a learned potential, at 300 K with vibrations, on a structure that the potential relaxed and DFT didn't predicts that Yb$_4$Pd$_7$Ge$_6$ in Im$\bar{3}$m has a finite-temperature volume V at 300 K (MLIP, vibrations included) of 17.56 Å^3/atom.
a learned potential, at 300 K with vibrations, on a structure that the potential relaxed and DFT didn't gives VAlB$_4$ in Immm a finite-temperature volume V at 300 K (MLIP, vibrations included) of 8.20 Å^3/atom.
a learned potential, at 300 K with vibrations, on a structure that the potential relaxed and DFT didn't predicts that LiDy$_2$Rh$_2$Bi$_2$ in P$\bar{4}$m2 has a finite-temperature volume V at 300 K (MLIP, vibrations included) of 21.14 Å^3/atom.
a learned potential, at 300 K with vibrations, on a structure that the potential relaxed and DFT didn't gives NaFeB$_4$ in Pbam a finite-temperature volume V at 300 K (MLIP, vibrations included) of 9.01 Å^3/atom.
a learned potential, at 300 K with vibrations, on a structure that the potential relaxed and DFT didn't gives Mg$_2$Zn$_3$Si$_4$As$_9$ in C2 a finite-temperature volume V at 300 K (MLIP, vibrations included) of 22.29 Å^3/atom.
a learned potential, at 300 K with vibrations, on a structure that the potential relaxed and DFT didn't predicts that KMo$_3$Te$_3$ in P6$_3$/m has a finite-temperature volume V at 300 K (MLIP, vibrations included) of 26.26 Å^3/atom.
a learned potential, at 300 K with vibrations, on a structure that the potential relaxed and DFT didn't predicts that MgRuB in Pnma has a finite-temperature volume V at 300 K (MLIP, vibrations included) of 12.10 Å^3/atom.
a learned potential, at 300 K with vibrations, on a structure that the potential relaxed and DFT didn't predicts that Ca$_3$Pd$_2$Zn$_4$Ga$_5$ in Immm has a finite-temperature volume V at 300 K (MLIP, vibrations included) of 18.66 Å^3/atom.
a learned potential, at 300 K with vibrations, on a structure that the potential relaxed and DFT didn't predicts that Y$_2$Cd$_{14}$Zn$_3$ in R$\bar{3}$m has a finite-temperature volume V at 300 K (MLIP, vibrations included) of 20.85 Å^3/atom.
a learned potential, at 300 K with vibrations, on a structure that the potential relaxed and DFT didn't gives Ni$_3$MnO$_4$ in C2/m a finite-temperature volume V at 300 K (MLIP, vibrations included) of 9.56 Å^3/atom.
a learned potential, at 300 K with vibrations, on a structure that the potential relaxed and DFT didn't predicts that LuNiC2 in Amm2 has a finite-temperature volume V at 300 K (MLIP, vibrations included) of 11.50 Å^3/atom.
a learned potential, at 300 K with vibrations, on a structure that the potential relaxed and DFT didn't predicts that Zr6RuAs2 in P-62m has a finite-temperature volume V at 300 K (MLIP, vibrations included) of 19.70 Å^3/atom.
a learned potential, at 300 K with vibrations, on a structure that the potential relaxed and DFT didn't gives Hg$_3$Pb$_4$ in I$\bar{4}$3d a finite-temperature volume V at 300 K (MLIP, vibrations included) of 28.17 Å^3/atom.
a learned potential, at 300 K with vibrations, on a structure that the potential relaxed and DFT didn't predicts that ordered Mg$_{0.5}$Zn$_{0.5}$Ir in Fm$\bar{3}$m has a finite-temperature volume V at 300 K (MLIP, vibrations included) of 14.16 Å^3/atom.
a learned potential, at 300 K with vibrations, on a structure that the potential relaxed and DFT didn't gives Zr5BSb3 in P63/mcm a finite-temperature volume V at 300 K (MLIP, vibrations included) of 19.73 Å^3/atom.
a learned potential, at 300 K with vibrations, on a structure that the potential relaxed and DFT didn't gives Yb$_2$InSn$_2$ in P4bm a finite-temperature volume V at 300 K (MLIP, vibrations included) of 27.51 Å^3/atom.
a learned potential, at 300 K with vibrations, on a structure that the potential relaxed and DFT didn't predicts that Na7Pt3 in P63mc has a finite-temperature volume V at 300 K (MLIP, vibrations included) of 24.41 Å^3/atom.